| Compound | System | Theory | Remark | Calculated mean position of the In p gap level above E_VBM [eV] | Calculated indium p gap-level bottom, from the VBM [eV] | Calculated top of the In p level in the gap, above the valence band edge [eV] | Filling fraction of the gap level with In p character [%] | In character of the In p-like in-gap state [%] |
|---|---|---|---|---|---|---|---|---|
| In-doped diamond (Fd-3m) with [In] = 5.5×10²¹ cm⁻³ (3.12 at.% on C sites) | periodic dopants in charge state q = 0, undoped lattice parameters from r2SCAN, w/o SOC | r²SCAN | not checked against measurements; its carriers are neither clearly free nor bound; the valence band edge is ill-defined | 0.42 | 0.04 | 0.85 | 100 | 28 |